Q: What does DFT (PBEsol) give for GeLi2S3SeTh (Pm)?
A: The volume per atom is 21 Å³/atom.